- bulk AlSb (F-43m) in which 3.12% of the aluminum sites are occupied by zinc (impurity density 5.4×10²⁰ cm⁻³), non-SOC calculation, ordered array of charge-neutral dopants, undoped r2SCAN+rVV10 cell parameters: r²SCAN (remark: not checked against measurements) penetration of the Fermi level into the valence band of the impurity-free host with as many holes in a uniform negative background 0.174 eV
- cubic W (space group No. 229), Cu solute substituting for W at the edge dislocation with Burgers vector 1/2⟨111⟩, 1/2⟨111⟩(110) slip system, dislocation line along ⟨112⟩, one defect every 7.7 Å along the dislocation: GGA-PBEsol distance of the lowest-energy site from the dislocation core centre 0.7 Å
- AlH(CH3) adsorbed on Al-terminated NiAl(100): optB88-vdW//rev-vdW-DF2 (remark: the same calculation in rev-vdW-DF2 missed its lab check) energy of formation from Al(s) and CH4(g) -0.94 eV
- bare rhodium (111) substrate, band of the symmetric Rh-N stretch of N bonded to two C and two Rh (mixed with the motion of the slab's own bonds; one mode per cell) at the reacting site after the step SiMe3(NMe2) → SiMe3* + NMe2*, supercell cross-section 1.0 nm²: r2SCAN+rVV10 (remark: not checked against measurements; the product may have lower forms) infrared intensity per cell for polarization perpendicular to the surface 3.9 km/mol
- alpha-Al2O3 (space group R-3c), Re on Al's site, charge +1, spin 3/2, about C3 symmetry, nucleus: Al with 6 O at 1.85 to 1.98 Å, 3.53 Å from the atom with the most spin, mean of 3 alike: PBEsol on HSE06 geometries (remark: the sign means little, as η is near 1) ²⁷Al C_Q -1.36 MHz
- the reaction SiCl2CH3* → CH3* + SiCl2* on Co/Si-terminated CoSi2(110): harmonic transition-state theory on rev-vdW-DF2 (remark: this method missed its lab check on barriers) log10 of the rate constant of the forward reaction in s⁻¹ at 200 °C 1.8, log10 of the rate constant of the forward reaction in s⁻¹ at 300 °C 3.6, log10 of the rate constant of the forward reaction in s⁻¹ at 400 °C 4.8, common logarithm of the rate constant of the back reaction in s⁻¹ per site, at 300 °C and unit coverages 6.4
- GaAlAs2 (P-4m2) with Be on 12.5% of the Al sites (1.4×10²¹ cm⁻³), ordered alloy, periodic array of neutral dopants, at the undoped r2SCAN lattice, no spin-orbit coupling: r²SCAN (remark: not checked against measurements) ΔE_VBM (doped minus undoped, host cores aligned) 0.128 eV, retained spectral weight at the valence band maximum (VBM) 99 %, percentage contribution of beryllium to the valence band maximum (VBM) 1.3 %, ΔE_CBM (doped minus undoped, host cores aligned) 0.070 eV, fraction of spectral weight preserved at the conduction band edge 100 %, proportion of the CBM wavefunction residing on Be 0.7 %
- single Se atom with free-standing divacancy-containing graphene: HSE06-D3(BJ) on r2SCAN+rVV10 geometries (remark: r2SCAN+rVV10 missed the one such barrier measured; bonds of the sheet break open; partly strain, at r2SCAN+rVV10's lattice constant) ΔE from the free atom to the saddle point for through-sheet diffusion -5.06 eV
- cleavage of the Ge–Ge bond in GeH2(GeH3)-GeH3 (Ge cluster model) by HF in aqueous solution, reactants plus 4 explicit H2O, etchant conc. 1 M, direct non-adduct route: ωB97M-V/SMD//B3LYP-D4 (remark: this method missed its lab check) E_el(reactant complex) − E_el(separated reactants) -29.4 kJ/mol, ΔE_elec of the product complex vs. separated reactants -15.4 kJ/mol
- amorphous 1:1:4 indium-gallium-zinc oxide, In atom (bonded to 4 O and 1 H; to 4 O without the defect; 2.06 Å from the defect) at interstitial H (charge -1; as H on metal; nearest metals In at 1.8 Å, In at 2.1 Å, Zn at 2.2 Å, Zn at 2.4 Å and Zn at 3.2 Å): HSE06 on r2SCAN geometries (remark: such values missed their lab check, which had only other elements; a learned potential made the glass; usually not the lowest form at this charge) QCC C_Q for In-115 -148 MHz
- the reaction Ir(C2H4)2(acac)* → Ir(C2H4)(acac)* + C2H4* on Ir(111) precovered with 7.4 Si per nm², 1.61 nm² cell, acac: acetylacetonate: RPBE//rev-vdW-DF2 (remark: the surface itself rearranges) activation energy from the adsorbed reactant 0.91 eV, E_TS − E(gas-phase reactant) -0.24 eV
- M-phase (P21/c) ZrO2 (-111) film with 6 layers of metal ions and vacuum on both sides, Zr-site Zn doping at mid-thickness, 1 Zn and 1 vacant O site per 44 Å² of film, uncapped: r2SCAN+rVV10 (remark: not checked against measurements; the k-mesh can miss a band edge) ionization energy of the surface with the higher vacuum level 6.84 eV, ionization energy (IE) on the side with the lower vacuum energy 6.45 eV, higher-vacuum-level-side electron affinity 3.15 eV, electron affinity of the surface with the lower vacuum level 2.76 eV, calculated VBM–CBM gap (counting any surface states) 3.69 eV
- Pca2₁ HfO2 with 6.25% Y on cation sites, compensated by vacancies on 1.56% of O sites, -3% biaxial strain relative to the polar phase's (001) plane, lowest-energy orientation for this phase, one Hf30Y2O63 SQS cell: GGA-PBEsol (remark: not checked against measurements) energy difference from the polar Pca2_1 film, E − E_film(Pca2_1) -60.3 meV per formula unit
- wurtzite Al0.67Sc0.33N(0001) film sandwiched between two Pt(111) electrodes under short-circuit boundary conditions, N = 8 cation planes, ordered alloy, minority cation in zigzag chains, fcc Pt strained to the film, abrupt monodomain model, Nb monolayer substituted for the interfacial electrode plane at the top, polarization directed toward the bottom interface: TASK on r2SCAN+rVV10 geometries (remark: not checked against measurements; an electrode reconstructed) shift of the top interface's electron barrier from the unmodified interface's -1.23 eV
- amorphous Ga-Zn-O with Ga:Zn = 2:1, O atom (bonded to 2 Ga and 1 Zn; 3.00 Å from the defect) at an O vacancy (charge 0; the missing O was bonded to 2 Ga and 2 Zn; nearest metals Zn at 1.6 Å, Zn at 1.6 Å, Ga at 1.9 Å, Ga at 2.5 Å and Ga at 3.5 Å): r²SCAN (remark: such values missed their lab check; a learned potential made the glass) ¹⁷O quadrupole coupling C_Q (eQV_zz/h) 5.05 MHz, quadrupolar asymmetry parameter η_Q 0.08
- amorphous In-Ga-Zn oxide (In:Ga:Zn = 5:1:3), O atom (bonded to 2 In and 1 Ga at 1.80 to 2.19 Å), defect-free, quenched sample 6: r²SCAN (remark: such values missed their lab check; a learned potential made the glass) ¹⁷O quadrupole coupling C_Q (eQV_zz/h) 6.01 MHz, quadrupolar asymmetry parameter η_Q 0.45
- gas-phase reaction NbCl4I + HI → NbCl3I2 + HCl: r2SCAN-D4//ωB97X-D3(BJ) (remark: the same calculation in ωB97M-V missed its lab check on transition metals' reaction enthalpies) molar reaction enthalpy Δ_rH at T = 298 K 9.3 kJ/mol
- amorphous In-Ga-Zn oxide (In:Ga:Zn = 4:1:1), O atom (bonded to 4 In; 2.86 Å from the defect) at an O vacancy with one H 4.0 Å away (charge -1; as H on metal; the missing O was bonded to 4 In; the metals nearest to the vacant site are In at 1.7 Å, In at 1.9 Å, In at 2.0 Å, Zn at 3.7 Å and Ga at 3.8 Å): r²SCAN (remark: such values missed their lab check; a learned potential made the glass; metals trap two of the electrons, and in HSE06 such forms are almost never as stable as charge +1; the sign means little, as η is near 1) ¹⁷O quadrupole coupling C_Q (eQV_zz/h) -2.69 MHz, quadrupolar asymmetry parameter η_Q 0.95
- amorphous 3:2:1 indium-gallium-zinc oxide, O atom (neighbours Ga at 1.82 Å (which has 5 O), Zn at 1.91 Å (4 O), Zn at 1.93 Å (5 O)), quenched sample no. 4, free of defects: LAK ΔSCF on r2SCAN geometries (remark: not checked against measurements; a learned potential made the glass) O 1s core-level binding energy shift relative to the O average in the defect-free film -0.12 eV
- F⁻ attack on the germanium model cluster Ge(GeH3)(OH)2-GeH3 with Ge–Ge bond rupture in aqueous solution, microsolvated by 2 extra waters, 1 mol/L etchant, direct reaction without forming an adduct, not the most favorable path found: LC-ωPBE-D3(BJ)/SMD//B3LYP-D4 (remark: this method missed its lab check; ωB97M-V's barriers for Ge and SiGe are far above those from measured etch rates) activation free energy at 25 °C (largest rise from the reactants or any earlier minimum) 119.0 kJ/mol
- monoclinic HfO2 (space group P21/c), Cu on Hf's site, charge -2, 1 unpaired electron, Cu relaxed off the site: r²SCAN closest Cu···O contact distance among O atoms adjacent to Cu or to its site before relaxation 1.90 Å, Cu–O bond-stretching force constant (closest O atom among the neighbours of Cu and of its original site) 7.5 eV/Å², Cu–O distance for the 2nd nearest O atom among the neighbors of Cu and of its initial site 1.92 Å, longitudinal force constant between Cu and the 2nd nearest of the O atoms neighboring it or its starting site 6.4 eV/Å², 3rd shortest Cu–O distance, counting neighbors of Cu and of its unrelaxed position 1.95 Å, k_stretch(Cu–O) for the 3rd closest O to Cu among those adjacent to it or to its initial site 5.4 eV/Å²
- hydroxylated monoclinic ZrO2(-111), with 4.5 bridging OH per nm², reaction O-H* + Zr(MeCp)2Me(OMe) → O-Zr(MeCp)2(OMe)* + CH4 (first ligand exchange), slab area 1.33 nm² per cell: r2SCAN+rVV10 calculated E_gap (thin slab, incl. surface states, before reaction) 4.43 eV, calculated thin-slab band gap including surface states at the transition state 3.72 eV
- ordered Hf0.5Zr0.5O2 (space group No. 7), Ta_Hf-F_O pair, polar orthorhombic phase, Hf and Zr in alternate (001) planes, charge -1, spin 1/2, on the O site with 2 Hf and 2 Zr at a mean 2.19 Å, about C1 symmetry, nucleus: Zr with 6 O at 1.99 to 2.29 Å and 1 F at 2.33 Å, 3.88 Å from the atom with the most spin: DD-PBE0 on HSE06 geometries (remark: hardly checked against measurements for such a metal; this charge is never the stable one; the isotropic part lacks core polarization) b(⁹¹Zr) (axial hf coupling, A∥ = a + 2b) -0.85 MHz
- amorphous 5:1:6 indium-gallium-zinc oxide, O atom (bonded to 1 In, 1 Ga and 2 Zn; 2.89 Å from the defect) at an O vacancy holding one H (charge -1; as H on metal; the missing O was bonded to 1 In, 1 Ga and 2 Zn; nearest metals Ga at 1.5 Å, Zn at 1.9 Å, In at 2.0 Å, Zn at 2.7 Å and Zn at 2.8 Å): r²SCAN (remark: such values missed their lab check; a learned potential made the glass; it may ionize in a larger cell; metals trap two of the electrons, and in HSE06 such forms are almost never as stable as charge +1) ¹⁷O quadrupole coupling C_Q (eQV_zz/h) 4.33 MHz, quadrupolar asymmetry parameter η_Q 0.69
- α-cristobalite SiO2(101) with 4.9 single silanols per nm², band of the bend of OH bonded to Si (mixed with the Si-O stretch of OH bonded to Si; motion of the slab's own bonds; the 3rd highest in wavenumber of 3 such; 2 modes per cell) at the reacting site before the step Hf-O-H* + ZrCl4 → Hf-O-ZrCl3* + HCl (earlier: HfCl4 binds at O-H and loses Cl as HCl, then H2O replaces the grafted group's Cl with OH, releasing HCl (three times)), 1.6 nm² cell: rev-vdW-DF2 (remark: such values missed their lab check in r2SCAN+rVV10) intensity-weighted mean harmonic frequency 867 cm^-1
- AlH(CH3)(ads) on (Al,Rh)-terminated RhAl(110) with preadsorbed Al (15.8 nm⁻²), cell cross-section 1.01 nm^2: rev-vdW-DF2 (remark: the surface itself rearranges; an adsorbed state may be short-lived) Bader charge on the adsorbate (net) -0.29 e, ΔΦ (after minus before adsorption) -0.08 eV, top harmonic vibrational frequency of the adsorbed species 3016 cm^-1
- bilayer of HfSSe (Se-Hf-S from the bottom) on GaSe in AbbA AbC stacking, stacking written from the bottom layer up, anion sites capitalized, lattice mismatch fully accommodated by strain: HSE06-D3(BJ) on r2SCAN+rVV10 geometries (remark: not checked against measurements; sensitive to the layer spacing, which this method didn't relax) interlayer sliding energy relative to the AbbA BcA registry 114.01 meV per unit cell
- dissociation of adsorbed Si2H6 into 2 adsorbed SiH3 on Mo(321) at a F precoverage of 10.8 nm⁻², cell cross-section 1.11 nm^2: harmonic transition-state theory on RPBE//rev-vdW-DF2 (remark: an adsorbate has partly split; an adsorbed state may be short-lived; it may split as it lands; the layer rearranges into a higher form than its reference, and a lower one may exist; the barrier may be too low, as DFT didn't follow the whole path; the reactant is unbound in this method, so this means little) log10 of the rate constant of the forward reaction in s⁻¹ at 200 °C 4.8, log10 of the rate constant of the forward reaction in s⁻¹ at 300 °C 6.3, log10 of the rate constant of the forward reaction in s⁻¹ at 400 °C 7.3
- tetragonal (P42/nmc) ZrO2:Y,Cl with Y at a cation-site fraction of 6.25% and Cl at an anion-site fraction of 3.12%, unstressed, disorder represented by a single Zr30Y2O62Cl2 quasirandom cell: r2SCAN+rVV10 average QTAIM atomic charge of Y 2.25 e, average QTAIM atomic charge of Zr 2.68 e, average QTAIM atomic charge of O -1.35 e, average QTAIM atomic charge of Cl -0.69 e
- HfO2/SiO2 on Si(110), O atom (bonded to 4 Hf at 2.03 to 2.77 Å; 2.6 Å from the defect's centre; 1.1 Å into the amorphous HfO2 from the SiO2/HfO2 interface nearest the channel's upper face) at an O vacancy (charge 0; 1.5 Å into the amorphous HfO2 from the SiO2/HfO2 interface nearest the channel's upper face) in a stack: HSE06 ΔSCF (remark: atoms' shifts narrowly missed their lab check; one small model of the interface) O 1s binding energy shift with respect to the same atom without the defect 0.09 eV
- sublimation Al2(CH2SiMe3)4(dmae)2(s) → Al2(CH2SiMe3)4(dmae)2(g) (CH2SiMe3 has SMILES C[Si](C)(C)[CH2-]), molecular solid in C2/c, primitive cell of 2 formula units, assumed to pack like the corresponding indium compound: PBE0-D4//rev-vdW-DF2 (remark: the same calculation in rev-vdW-DF2 missed its lab check on differences between like compounds) static energy of sublimation ΔE_sub, phonons and molecular vibrations excluded 150.3 kJ/mol, sublimation enthalpy at 298 K, estimated as the static lattice energy magnitude minus 2RT 145.4 kJ/mol, DFT-D4 dispersion term in the electronic sublimation energy 173.5 kJ/mol
- amorphous 1:3:2 indium-gallium-zinc oxide, In atom (with a share of the trapped electrons; neighbours O at 2.13, 2.16, 2.20 and 2.43 Å; nearest metal Zn at 2.80 Å; 2.62 Å from the defect) at interstitial H (charge -1; as a hydroxyl; nearest metals Zn at 2.3 Å, Zn at 2.4 Å, Ga at 2.6 Å, In at 2.6 Å and In at 3.0 Å): r²SCAN (remark: a learned potential made the glass; metals trap two of the electrons, and in HSE06 such forms are almost never as stable as charge +1) increase in s-electron count within the atomic sphere relative to the same atom without the defect 0.14